According to HSE06, the C_Si–V_O complex in alpha-quartz SiO2 (charge +1, spin 1/2, about C1 symmetry, nucleus: Si with 3 O at 1.62 Å, with the most spin) (remark: this charge is never the stable one; the isotropic part lacks core polarization) has a ²⁹Si a_iso of -1088 MHz and an axial spin-dipolar term b of the ²⁹Si A-tensor (A∥ = a_iso + 2b) of -56.3 MHz.

According to PBEsol on HSE06 geometries, the V_Si defect in Si (charge -1, spin 1/2, about C2v symmetry, nucleus: Si with 4 Si at 2.36 to 2.37 Å, 6.12 Å from the atom with the most spin, mean of 2 alike) (remark: not the lowest state that a search found; the ground state is unsure; the isotropic part lacks core polarization) has a ²⁹Si a_iso of -10.2 MHz and an axial spin-dipolar term b of the ²⁹Si A-tensor (A∥ = a_iso + 2b) of -1.53 MHz.

According to r2SCAN on HSE06 geometries, the Si_C defect in 4H-SiC (4H polytype, charge +1, spin 1/2, on the quasi-cubic site of C, about C1 symmetry, nucleus: Si with 3 C at 1.87 to 1.88 Å and 1 Si at 2.16 Å, 2.16 Å from the atom with the most spin) (remark: the isotropic part lacks core polarization) has a ²⁹Si a_iso of 10.9 MHz and an axial spin-dipolar term b of the ²⁹Si A-tensor (A∥ = a_iso + 2b) of 0.71 MHz.

According to r2SCAN on HSE06 geometries, the Si_N–V_N complex in β-Si3N4 (charge -3, spin 1/2, on the N site with 3 Si at a mean 1.74 Å and the N site with 3 Si at a mean 1.74 Å, about C1 symmetry, nucleus: Si with 3 N at 1.74 to 1.79 Å and 1 Si at 2.20 Å, 4.74 Å from the atom with the most spin) (remark: the isotropic part lacks core polarization) has a ²⁹Si a_iso of -118 MHz and an axial spin-dipolar term b of the ²⁹Si A-tensor (A∥ = a_iso + 2b) of -5.03 MHz.